AuIn2Mg5Pd2 in P4/mbm; r²SCAN; plasma frequency 5.93 eV; rms Fermi velocity 9.01 ×10⁵ m/s; resistivity times mean free path 13.6 ×10⁻¹⁶ Ω m²; lowest plasma frequency 5.90 eV; highest plasma frequency 5.99 eV; resistivity times mean free path along best axis 12.8 ×10⁻¹⁶ Ω m²
Hf2MnRh in P4/mmm; r²SCAN; plasma frequency 4.37 eV; rms Fermi velocity 6.22 ×10⁵ m/s; resistivity times mean free path 16.7 ×10⁻¹⁶ Ω m²; lowest plasma frequency 3.75 eV; highest plasma frequency 5.39 eV; resistivity times mean free path along best axis 11.2 ×10⁻¹⁶ Ω m²
BaGe2Sr in Pmc2_1; r²SCAN; plasma frequency 1.84 eV; rms Fermi velocity 4.14 ×10⁵ m/s; resistivity times mean free path 62.9 ×10⁻¹⁶ Ω m²; lowest plasma frequency 1.35 eV; highest plasma frequency 2.32 eV; resistivity times mean free path along best axis 43.0 ×10⁻¹⁶ Ω m²
Ge2Ni9V in P4/mmm; r²SCAN; plasma frequency 2.00 eV; rms Fermi velocity 1.99 ×10⁵ m/s; resistivity times mean free path 26.5 ×10⁻¹⁶ Ω m²; lowest plasma frequency 1.32 eV; highest plasma frequency 2.26 eV; resistivity times mean free path along best axis 21.4 ×10⁻¹⁶ Ω m²
Ga6Pd4Y in P-6m2; r²SCAN; plasma frequency 5.12 eV; rms Fermi velocity 6.84 ×10⁵ m/s; resistivity times mean free path 14.2 ×10⁻¹⁶ Ω m²; lowest plasma frequency 4.44 eV; highest plasma frequency 6.25 eV; resistivity times mean free path along best axis 9.84 ×10⁻¹⁶ Ω m²
Cu9MgSb2 in R-3m; r²SCAN; plasma frequency 4.04 eV; rms Fermi velocity 6.23 ×10⁵ m/s; resistivity times mean free path 19.8 ×10⁻¹⁶ Ω m²; lowest plasma frequency 3.69 eV; highest plasma frequency 4.66 eV; resistivity times mean free path along best axis 15.4 ×10⁻¹⁶ Ω m²
C3Ge3W2Y4 in C2/c; r²SCAN; plasma frequency 2.14 eV; rms Fermi velocity 2.83 ×10⁵ m/s; resistivity times mean free path 34.3 ×10⁻¹⁶ Ω m²; lowest plasma frequency 1.91 eV; highest plasma frequency 2.27 eV; resistivity times mean free path along best axis 31.4 ×10⁻¹⁶ Ω m²
In2Ti5Zn in I4/mmm; r²SCAN; plasma frequency 2.66 eV; rms Fermi velocity 2.25 ×10⁵ m/s; resistivity times mean free path 19.2 ×10⁻¹⁶ Ω m²; lowest plasma frequency 1.57 eV; highest plasma frequency 3.07 eV; resistivity times mean free path along best axis 15.2 ×10⁻¹⁶ Ω m²
Sn2Zr3 in P4/mbm; r²SCAN; plasma frequency 3.14 eV; rms Fermi velocity 3.32 ×10⁵ m/s; resistivity times mean free path 17.2 ×10⁻¹⁶ Ω m²; lowest plasma frequency 2.81 eV; highest plasma frequency 3.72 eV; resistivity times mean free path along best axis 12.2 ×10⁻¹⁶ Ω m²
Al2CoIr2MnV2 in P-4m2; r²SCAN; plasma frequency 3.25 eV; rms Fermi velocity 3.34 ×10⁵ m/s; resistivity times mean free path 16.2 ×10⁻¹⁶ Ω m²; lowest plasma frequency 3.06 eV; highest plasma frequency 3.34 eV; resistivity times mean free path along best axis 15.1 ×10⁻¹⁶ Ω m²
Ag6BaSn2 in P4/mmm; r²SCAN; plasma frequency 4.79 eV; rms Fermi velocity 8.38 ×10⁵ m/s; resistivity times mean free path 18.7 ×10⁻¹⁶ Ω m²; lowest plasma frequency 4.78 eV; highest plasma frequency 4.80 eV; resistivity times mean free path along best axis 17.9 ×10⁻¹⁶ Ω m²
AgBaO2 in P4/mmm; r²SCAN; plasma frequency 4.26 eV; rms Fermi velocity 8.85 ×10⁵ m/s; resistivity times mean free path 24.0 ×10⁻¹⁶ Ω m²; lowest plasma frequency 0.41 eV; highest plasma frequency 5.21 eV; resistivity times mean free path along best axis 16.0 ×10⁻¹⁶ Ω m²
Au4CuGe in C2/m; r²SCAN; plasma frequency 5.98 eV; rms Fermi velocity 9.13 ×10⁵ m/s; resistivity times mean free path 13.5 ×10⁻¹⁶ Ω m²; lowest plasma frequency 4.39 eV; highest plasma frequency 6.82 eV; resistivity times mean free path along best axis 10.8 ×10⁻¹⁶ Ω m²
Pd5HgSe in P4/mmm; r²SCAN; plasma frequency 2.97 eV; rms Fermi velocity 4.06 ×10⁵ m/s; resistivity times mean free path 26.9 ×10⁻¹⁶ Ω m²; lowest plasma frequency 2.83 eV; highest plasma frequency 3.22 eV; resistivity times mean free path along best axis 26.9 ×10⁻¹⁶ Ω m²
TaFe2Pd8 in C2/m; r²SCAN; plasma frequency 3.06 eV; rms Fermi velocity 3.16 ×10⁵ m/s; resistivity times mean free path 18.9 ×10⁻¹⁶ Ω m²; lowest plasma frequency 2.88 eV; highest plasma frequency 3.27 eV; resistivity times mean free path along best axis 16.3 ×10⁻¹⁶ Ω m²
Ag5Mg4Y in P4/mmm; r²SCAN; plasma frequency 6.31 eV; rms Fermi velocity 8.93 ×10⁵ m/s; resistivity times mean free path 11.7 ×10⁻¹⁶ Ω m²; lowest plasma frequency 5.75 eV; highest plasma frequency 6.57 eV; resistivity times mean free path along best axis 10.5 ×10⁻¹⁶ Ω m²